Simulation summary

Within r²SCAN, the point defect Hf$_{Zr}$ in Zr$_2$V$_3$Ir in P6$_3$/mmc, No. 194 (25% Hf) is found to have a density of states within about 0.4 eV of the Fermi energy of 0.922 states/eV per atom.

A (100) film of ZrVSb (about 8 Å thick (on the ordered crystal's own axes), with Bi for the outermost Sb) was studied in PBEsol, where its total magnetic moment per atom equals 0.08 μB per atom.

Within r²SCAN, the point defect Zn$_{Al}$ in LiHfPtAl in F-43m, No. 216 (1 in 8) (remark: doubtful) is found to have a net spin magnetic moment per cell of 0.993 μ_B.

AlPSe3 in R3 was studied in PET-OMAD-S+D3(BJ) (machine-learned potential), where its G$_{Hill}$ equals 17.17 GPa, its VRH-averaged elastic modulus E equals 45.26 GPa, its c$_{11}$ equals 89.15 GPa, its c$_{12}$ equals 54.82 GPa, its c$_{13}$ equals 16.63 GPa and its c$_{33}$ equals 51.48 GPa.

Within PBEsol, a neutral Mo vacancy (site 4 of 4) in Nb2Mo3 in P4/mmm (40-atom cell, Mo-rich) is found to have a formation energy E$_f$ of 3.20 eV.

Ir substituting for Pd in B2 PdCu in Pm-3m (1 in 16) was studied in r²SCAN, where its energy of substitution equals 1.19 eV.

Within PBEsol, PbBiSbO$_6$ in P312, No. 149 (remark: doubtful) is found to have a static relative permittivity of 18.2.

Within r²SCAN, Cs2AgCoCl6 in P-3m1 is found to have a calculated E$_{gap}$ of 1.12 eV.

The (100) surface plane of CaCo$_2$Si$_2$ in I4/mmm, No. 139 (5.8 Å film) was studied in PBEsol, where its surface formation energy equals 2.02 J m-2.

Within TM, ε-dititanium nitride in P4$_2$/mnm, No. 136 is found to have a density of states within about 0.4 eV of the Fermi energy of 0.495 states/eV per atom.

Within HSE06, RuPd3Si4 in Pm is found to have a density of states within about 0.4 eV of the Fermi energy of 0.190 states/eV per atom.

The (100) surface plane of YZrAs in P4/nmm, No. 129 (6.1 Å film) was studied in PBEsol, where its electron work function equals 3.58 eV.

CaY3 in P63/mmc was studied in LDA (remark: doubtful: it includes the strain energy of another functional's geometry), where its heat of formation equals 0.14 eV/atom.

The neutral point defect Va$_{S}$ (site 2 of 4) in a sheet of SnPt$_3$S$_8$ (36-atom cell, from the pure elements) was studied in PET-MAD-S 1.6 (machine-learned potential), where its formation energy E$_f$ equals 2.41 eV.

The (100) surface plane of CaPt$_2$GaSi in P4/nmm, No. 129 (8.3 Å film) was studied in TM (remark: doubtful: it includes the strain energy of another functional's geometry), where its surface formation energy equals 1.30 J m-2.

Within PBEsol, CaLaIrCu in Amm2, No. 38 is found to have a volume per atom of 22.7 Å3/atom.